* gaseous HfCp, name: (cyclopentadienyl)hafnium: binary-encounter-Bethe (BEB) theory on Hartree-Fock orbitals with an ωB97M-V threshold (remark: not checked against measurements; its ionization threshold is unsure) σ_ion (total, electron impact, 8 eV) 1.64 Å², σ_ion (total, electron impact, 10 eV) 3.27 Å², σ_ion (total, electron impact, 12 eV) 5.05 Å²
* gaseous LaEt2(NH2), name: amidodiethyllanthanum: binary-encounter-Bethe (BEB) theory on G0W0 levels//ωB97X-D3(BJ) (remark: not checked against measurements) σ_ion (total, electron impact, 8 eV) 0.185 Å², σ_ion (total, electron impact, 10 eV) 1.51 Å², σ_ion (total, electron impact, 12 eV) 2.91 Å², σ_ion (total, electron impact, 15 eV) 5.71 Å², σ_ion (total, electron impact, 20 eV) 10.7 Å², σ_ion (total, electron impact, 30 eV) 17.3 Å²
* gaseous HfCp2Br, name: bromobis(cyclopentadienyl)hafnium: binary-encounter-Bethe (BEB) theory on G0W0 levels//ωB97X-D3(BJ) (remark: not checked against measurements) σ_ion (total, electron impact, 8 eV) 0.549 Å², σ_ion (total, electron impact, 10 eV) 1.58 Å², σ_ion (total, electron impact, 12 eV) 4.14 Å², σ_ion (total, electron impact, 15 eV) 8.49 Å², σ_ion (total, electron impact, 20 eV) 15.8 Å², σ_ion (total, electron impact, 30 eV) 25.8 Å²
* gaseous AlH(NHMe), name: hydrido(methylamido)aluminium: binary-encounter-Bethe (BEB) theory on G0W0 levels//ωB97X-D3(BJ) (remark: not checked against measurements) σ_ion (total, electron impact, 8 eV) 0.0171 Å², σ_ion (total, electron impact, 10 eV) 0.500 Å², σ_ion (total, electron impact, 12 eV) 1.16 Å², σ_ion (total, electron impact, 15 eV) 2.39 Å², σ_ion (total, electron impact, 20 eV) 4.67 Å², σ_ion (total, electron impact, 30 eV) 7.53 Å²